[DD-r2SCAN] polar orthorhombic hafnium oxide [#29], substitutional carbon impurity at the oxygen site (CO), on the O site with 4 Hf neighbours at a mean 2.18 Å, net spin 0 μB at charge +2 and 1 μB at charge +1, in a metastable form at charge +2 (remark: a lower electronic state was found; such values missed their lab check): E_rel (q = +2, from the q = +1 geometry) = 1.42 eV, dimensionless Huang–Rhys coupling constant S for the defect relaxing in charge state +2 from its charge +1 geometry = 44, ħω_eff, charge state q = +2, along the +2/+1 configuration coordinate = 28 meV, E_rel (q = +1, from the q = +2 geometry) = 1.49 eV, dimensionless Huang–Rhys coupling constant S for the defect relaxing in charge state +1 from its charge +2 geometry = 44, ħω_eff, charge state q = +1, along the +2/+1 configuration coordinate = 30 meV
[DD-r2SCAN] 4H-silicon carbide [#186], silicon vacancy defect paired with antisite carbon on the silicon sublattice (VSi–CSi), on the hexagonal site of Si and the quasi-cubic site of Si, net spin 0 μB at charge 0 and 1 μB at charge -1, in a metastable form at charge -1 (remark: the spin is unsure; may be a broken-symmetry spin state; such values missed their lab check): E_rel (q = 0, from the q = -1 geometry) = 0.37 eV, dimensionless Huang–Rhys coupling constant S for the defect relaxing in charge state 0 from its charge -1 geometry = 5.7, ħω_eff, charge state q = 0, along the 0/-1 configuration coordinate = 57 meV, E_rel (q = -1, from the q = 0 geometry) = 0.33 eV, dimensionless Huang–Rhys coupling constant S for the defect relaxing in charge state -1 from its charge 0 geometry = 5.1, ħω_eff, charge state q = -1, along the 0/-1 configuration coordinate = 54 meV